Task: estimate the r2SCAN on r2SCAN+rVV10 geometries result for intact adsorbed H2O2 on low-cristobalite SiO2 (101) facet terminated by single silanols at 4.9/nm² (at a coverage of 0.61/nm²).
Answer: adsorbate-induced vacuum level shift relative to the adsorbate-free surface -0.37 eV

Q: What does r2SCAN on r2SCAN+rVV10 geometries give for intact adsorbed Al(NMe2)3 on adsorbate-free Si(100) with buckled Si-Si dimers in a p(2×2) arrangement (at a coverage of 0.85/nm²)?
A: The adsorbate-induced vacuum level shift relative to the adsorbate-free surface is -1.33 eV.